Relaxed structures from a DFT study of the etch step (*O)3SiF + HF(g) + H2O(g) → (*O)2SiF2 + *OH + H2O(g) (HF breaking the Si-O back bond, with H2O as the proton's relay; biaxially strained by -2%) on α-cristobalite SiO2(101) with 4.9 single silanols per nm²

They can include metastable forms, forms that only their symmetry keeps from distorting, and reference structures, such as a clean host or a free molecule. Many lattices were held, and may come from another functional. Learned potentials proposed many of the starting structures, and made any amorphous part.

A slab (2 F, 16 H, 63 O and 32 Si atoms), relaxed in r2SCAN+rVV10 with the first 40 atoms held:
113
Lattice="12.5996 0 0 -2.0113 12.438 0 0 0 25" pbc="T T F"
H 6.938 2.757 6
H 3.285 5.867 6
H -0.367 8.976 6
H 8.58 12.086 6
H 1.695 0.18 6.474
H 10.642 3.29 6.474
H 6.989 6.399 6.474
H 3.337 9.509 6.474
O 5.743 1.08 7.332
O 2.09 4.19 7.332
O 11.037 7.299 7.332
O 7.385 10.409 7.332
Si 6.457 2.491 7.355
Si 2.805 5.601 7.355
Si -0.848 8.71 7.355
Si 8.099 11.82 7.355
Si 2.209 0.289 7.843
O 9.081 0.508 7.774
Si 11.156 3.398 7.843
O 5.428 3.617 7.774
Si 7.503 6.507 7.843
O 1.776 6.727 7.774
Si 3.85 9.617 7.843
O 10.723 9.836 7.774
O 0 2.76 7.898
O 8.947 5.869 7.898
O 5.294 8.979 7.898
O 1.641 12.088 7.898
Si 5.127 0.017 8.345
O 2.335 1.803 8.29
Si 1.474 3.126 8.345
O 11.282 4.912 8.29
Si 10.421 6.236 8.345
O 7.629 8.022 8.29
Si 6.769 9.345 8.345
O 3.977 11.131 8.29
O 7.649 2.526 8.414
O 3.997 5.635 8.414
O 0.344 8.745 8.414
O 9.291 11.854 8.414
Si 8.924 1.67 8.885
O 10.221 2.618 8.916
Si 5.272 4.779 8.888
O 6.566 5.731 8.91
Si 1.618 7.888 8.891
O 2.914 8.842 8.911
Si 10.565 10.997 8.889
O -0.735 11.947 8.911
O 5.186 0.638 9.844
O 1.488 3.801 9.81
O 10.43 6.915 9.811
O 6.81 9.975 9.826
O 8.69 1.062 10.374
O 5.067 4.165 10.366
O 1.4 7.312 10.383
O 10.346 10.423 10.382
H 5.141 11.725 10.741
O 0.021 2.127 11.195
Si 0.764 3.566 11.226
O 8.892 5.313 11.196
Si 9.696 6.718 11.229
Si 6.054 9.8 11.245
Si 4.44 0.474 11.265
O 5.31 8.368 11.327
O 1.706 11.47 11.303
O 4.962 10.998 11.352
O 3.349 1.654 11.471
O -0.291 4.752 11.514
O 8.68 7.933 11.528
Si 9.219 1.356 11.889
Si 5.55 4.377 11.902
Si 1.891 7.484 11.922
Si 10.843 10.63 11.913
O 10.64 0.647 12.148
O 9.455 2.931 12.148
O 3.331 6.8 12.139
O -0.307 9.957 12.125
O 6.999 3.702 12.151
O 5.75 5.938 12.248
Si 8.513 4.234 12.347
O 2.084 9.04 12.325
O -1.555 12.193 12.279
Si 12.172 1.102 12.374
O 1.878 3.63 12.4
O 10.816 6.732 12.403
Si 4.85 7.271 12.435
O 7.17 9.915 12.413
Si 1.22 10.396 12.415
O 5.503 0.691 12.459
Si 3.167 2.701 12.707
Si -0.496 5.809 12.73
Si 8.454 8.987 12.747
O 8.146 0.734 12.912
O 4.471 3.642 12.856
O 0.805 6.755 12.876
O 9.767 9.925 12.891
Si 6.688 0.479 13.508
O -0.221 1.839 13.813
O 8.734 4.904 13.812
O 4.974 7.863 13.931
O 1.395 11.108 13.875
O 2.778 1.901 14.073
H 9.649 4.887 14.14
O 11.718 5.009 14.097
O 8.078 8.193 14.115
H 3.176 1.036 14.234
H 0.689 1.802 14.154
H -0.54 4.109 14.201
H 8.421 7.297 14.232
H 5.863 8.074 14.25
F 4.578 11.489 14.169
H 2.053 10.719 14.461
F 6.444 1.498 14.683

A slab (2 F, 16 H, 63 O and 32 Si atoms), relaxed in r2SCAN+rVV10 with the first 40 atoms held:
113
Lattice="12.5996 0 0 -2.0113 12.438 0 0 0 25" pbc="T T F"
H 6.938 2.757 6
H 3.285 5.867 6
H -0.367 8.976 6
H 8.58 12.086 6
H 1.695 0.18 6.474
H 10.642 3.29 6.474
H 6.989 6.399 6.474
H 3.337 9.509 6.474
O 5.743 1.08 7.332
O 2.09 4.19 7.332
O 11.037 7.299 7.332
O 7.385 10.409 7.332
Si 6.457 2.491 7.355
Si 2.805 5.601 7.355
Si -0.848 8.71 7.355
Si 8.099 11.82 7.355
Si 2.209 0.289 7.843
O 9.081 0.508 7.774
Si 11.156 3.398 7.843
O 5.428 3.617 7.774
Si 7.503 6.507 7.843
O 1.776 6.727 7.774
Si 3.85 9.617 7.843
O 10.723 9.836 7.774
O 0 2.76 7.898
O 8.947 5.869 7.898
O 5.294 8.979 7.898
O 1.641 12.088 7.898
Si 5.127 0.017 8.345
O 2.335 1.803 8.29
Si 1.474 3.126 8.345
O 11.282 4.912 8.29
Si 10.421 6.236 8.345
O 7.629 8.022 8.29
Si 6.769 9.345 8.345
O 3.977 11.131 8.29
O 7.649 2.526 8.414
O 3.997 5.635 8.414
O 0.344 8.745 8.414
O 9.291 11.854 8.414
Si 8.924 1.668 8.886
O 10.22 2.621 8.912
Si 5.274 4.778 8.885
O 6.568 5.73 8.912
Si 1.619 7.888 8.893
O 2.917 8.841 8.918
Si 10.562 10.998 8.884
O -0.734 11.943 8.916
O 5.151 0.656 9.833
O 1.505 3.769 9.828
O 10.445 6.904 9.816
O 6.775 9.99 9.825
O 8.716 1.07 10.372
O 5.075 4.161 10.367
O 1.409 7.313 10.389
O 10.305 10.421 10.367
O 0.064 2.05 11.199
Si 0.801 3.491 11.246
O 8.97 5.234 11.191
Si 9.737 6.66 11.239
O 5.458 8.177 11.237
Si 6.06 9.685 11.239
Si 4.479 0.411 11.269
O 1.805 11.376 11.312
O 3.332 1.533 11.531
O 4.837 10.727 11.472
O -0.25 4.671 11.562
O 8.695 7.847 11.558
H 4.011 10.291 11.722
Si 9.255 1.292 11.881
Si 5.603 4.304 11.893
Si 1.925 7.454 11.923
Si 10.854 10.562 11.883
O -0.296 9.862 11.982
O 10.674 0.562 12.11
O 7.057 3.627 12.097
O 3.374 6.771 12.094
O 9.514 2.859 12.203
Si 8.566 4.162 12.341
O 5.783 5.836 12.336
O -1.511 12.114 12.307
Si 12.198 1.017 12.364
O 1.913 3.516 12.431
O 10.868 6.683 12.401
Si 4.906 7.191 12.406
O 2.108 9.009 12.358
O 7.196 9.861 12.381
Si 1.189 10.341 12.409
O 5.55 0.625 12.45
Si 3.225 2.622 12.727
Si -0.451 5.76 12.749
Si 8.471 8.934 12.746
O 4.538 3.544 12.847
O 8.195 0.654 12.907
O 0.858 6.698 12.878
O 9.798 9.854 12.88
Si 6.734 0.435 13.503
O -0.231 1.757 13.811
O 8.736 4.858 13.802
O 4.997 7.888 13.856
O 1.259 10.986 13.889
H 0.983 11.903 14.008
O 2.975 1.816 14.136
O 11.76 4.987 14.132
O 8.082 8.173 14.13
H 0.627 1.649 14.243
H -0.518 4.081 14.23
H 9.64 4.847 14.157
H 5.875 8.106 14.198
F 4.634 11.481 14.223
H 8.403 7.27 14.252
F 6.476 1.511 14.634
H 3.632 1.953 14.826

A slab (2 F, 16 H, 63 O and 32 Si atoms), relaxed in r2SCAN+rVV10 with the first 40 atoms held:
113
Lattice="12.5996 0 0 -2.0113 12.438 0 0 0 25" pbc="T T F"
H 6.938 2.757 6
H 3.286 5.867 6
H -0.367 8.976 6
H 8.58 12.086 6
H 1.695 0.18 6.474
H 10.642 3.29 6.474
H 6.99 6.399 6.474
H 3.337 9.509 6.474
O 5.743 1.08 7.332
O 2.09 4.19 7.332
O 11.037 7.299 7.332
O 7.384 10.409 7.332
Si 6.457 2.491 7.355
Si 2.805 5.601 7.355
Si -0.848 8.71 7.355
Si 8.099 11.82 7.355
Si 2.209 0.289 7.843
O 9.081 0.508 7.774
Si 11.156 3.398 7.843
O 5.428 3.617 7.774
Si 7.503 6.508 7.843
O 1.776 6.727 7.774
Si 3.85 9.617 7.843
O 10.723 9.836 7.774
O 0 2.76 7.898
O 8.947 5.869 7.898
O 5.294 8.978 7.898
O 1.641 12.088 7.898
Si 5.127 0.017 8.345
O 2.335 1.803 8.29
Si 1.474 3.126 8.345
O 11.282 4.912 8.29
Si 10.421 6.236 8.345
O 7.63 8.022 8.29
Si 6.769 9.345 8.345
O 3.977 11.131 8.29
O 7.65 2.526 8.414
O 3.997 5.635 8.414
O 0.344 8.745 8.414
O 9.291 11.854 8.414
Si 8.925 1.669 8.887
O 10.221 2.621 8.912
Si 5.273 4.777 8.89
O 6.567 5.73 8.912
Si 1.618 7.888 8.89
O 2.915 8.845 8.924
Si 10.566 10.999 8.887
O -0.733 11.946 8.915
O 5.154 0.657 9.833
O 1.496 3.791 9.815
O 10.432 6.901 9.818
O 6.772 9.981 9.827
O 8.719 1.073 10.373
O 5.064 4.164 10.371
O 1.4 7.305 10.381
O 10.348 10.418 10.378
O 0.046 2.093 11.195
Si 0.783 3.535 11.231
O 8.934 5.254 11.205
Si 9.712 6.675 11.24
O 5.437 8.18 11.236
Si 6.044 9.688 11.239
Si 4.464 0.442 11.265
O 1.81 11.392 11.309
H 3.952 10.323 11.431
O 3.315 1.557 11.508
O -0.273 4.717 11.53
O 8.684 7.878 11.546
O 4.824 10.735 11.48
Si 9.24 1.302 11.887
Si 5.564 4.298 11.91
Si 1.912 7.447 11.914
Si 10.851 10.607 11.907
O 10.667 0.599 12.138
O 7.023 3.632 12.116
O 3.356 6.766 12.102
O -0.292 9.932 12.099
O 9.472 2.871 12.215
O 5.754 5.834 12.347
O 2.117 9.01 12.32
O -1.529 12.162 12.296
Si 12.19 1.07 12.375
O 1.902 3.592 12.402
Si 8.529 4.178 12.354
O 10.839 6.705 12.406
Si 4.887 7.194 12.408
O 7.172 9.879 12.384
Si 1.226 10.357 12.419
O 5.522 0.667 12.459
Si 3.163 2.632 12.722
Si -0.476 5.779 12.74
Si 8.457 8.96 12.739
O 4.495 3.532 12.85
O 8.177 0.623 12.888
O 0.83 6.726 12.876
O 9.776 9.891 12.878
Si 6.715 0.482 13.503
O -0.214 1.814 13.813
O 8.71 4.877 13.813
O 4.98 7.901 13.855
O 1.365 11.059 13.886
O 2.759 1.861 14.102
O 11.744 4.988 14.113
O 8.07 8.191 14.121
H 0.695 1.782 14.158
H -0.537 4.079 14.206
H 9.616 4.857 14.162
H 8.393 7.288 14.241
H 5.864 8.105 14.193
H 3.121 0.978 14.253
F 4.536 11.541 14.253
H 2.112 10.774 14.425
F 6.526 1.579 14.618

A slab (2 F, 16 H, 63 O and 32 Si atoms), relaxed in r2SCAN+rVV10 with the first 40 atoms held:
113
Lattice="12.5996 0 0 -2.0113 12.438 0 0 0 25" pbc="T T F"
H 6.938 2.757 6
H 3.285 5.867 6
H -0.367 8.976 6
H 8.58 12.086 6
H 1.695 0.18 6.474
H 10.642 3.29 6.474
H 6.989 6.399 6.474
H 3.337 9.509 6.474
O 5.743 1.08 7.332
O 2.09 4.19 7.332
O 11.037 7.299 7.332
O 7.385 10.409 7.332
Si 6.457 2.491 7.355
Si 2.805 5.601 7.355
Si -0.848 8.71 7.355
Si 8.099 11.82 7.355
Si 2.209 0.289 7.843
O 9.081 0.508 7.774
Si 11.156 3.398 7.843
O 5.428 3.617 7.774
Si 7.503 6.507 7.843
O 1.776 6.727 7.774
Si 3.85 9.617 7.843
O 10.723 9.836 7.774
O 0 2.76 7.898
O 8.947 5.869 7.898
O 5.294 8.979 7.898
O 1.641 12.088 7.898
Si 5.127 0.017 8.345
O 2.335 1.803 8.29
Si 1.474 3.126 8.345
O 11.282 4.912 8.29
Si 10.421 6.236 8.345
O 7.629 8.022 8.29
Si 6.769 9.345 8.345
O 3.977 11.131 8.29
O 7.649 2.526 8.414
O 3.997 5.635 8.414
O 0.344 8.745 8.414
O 9.291 11.854 8.414
Si 8.923 1.662 8.899
O 10.221 2.616 8.914
Si 5.272 4.779 8.883
O 6.567 5.733 8.915
Si 1.62 7.89 8.889
O 2.916 8.844 8.917
Si 10.567 11 8.879
O -0.732 11.947 8.916
O 5.131 0.697 9.799
O 1.548 3.795 9.811
O 10.46 6.867 9.831
O 6.694 10.048 9.808
O 8.732 1.06 10.398
O 5.072 4.172 10.37
O 1.423 7.314 10.387
O 10.355 10.396 10.358
O 0.234 1.993 11.162
Si 0.887 3.469 11.237
O 9.093 5.124 11.237
Si 4.644 0.498 11.313
Si 9.839 6.56 11.287
O 5.577 8.256 11.321
Si 6.283 9.712 11.329
O 2.173 11.413 11.547
O 3.418 1.513 11.632
O -0.218 4.589 11.575
O 8.789 7.704 11.682
O -0.044 9.93 11.765
Si -1.545 10.523 11.813
Si 9.361 1.216 11.893
Si 5.635 4.312 11.883
Si 2.007 7.401 11.896
O 10.814 0.534 11.999
O 7.075 3.565 12.018
O 3.484 6.747 11.972
O 5.255 10.768 12.034
H 6.38 1.686 12.131
O 7.606 9.855 12.234
O 5.876 0.875 12.289
Si 12.332 0.97 12.32
O 9.54 2.773 12.267
O 5.879 5.841 12.315
O -1.391 12.064 12.281
O 2.001 3.57 12.408
Si 8.591 4.074 12.365
O 11.001 6.617 12.411
Si 4.988 7.184 12.381
O 2.215 8.923 12.425
Si 1.386 10.314 12.422
Si 3.268 2.646 12.786
Si -0.339 5.676 12.774
Si 8.759 8.88 12.801
O 4.597 3.564 12.869
O 0.993 6.596 12.865
O 10.165 9.682 12.862
O 8.397 0.536 12.999
Si 5.555 11.648 13.366
O -0.128 1.71 13.767
O 8.602 4.721 13.842
O 5.152 7.747 13.899
O 1.25 10.952 13.911
H 0.763 1.683 14.153
O 2.879 1.965 14.214
H -0.457 3.997 14.244
O -0.684 4.934 14.175
H 9.453 4.95 14.236
H 4.635 8.512 14.169
F 4.256 11.817 14.244
O 8.468 8.332 14.287
F 6.436 10.819 14.394
H 3.392 1.201 14.502
H 7.571 8.037 14.483
H 0.795 10.442 14.586
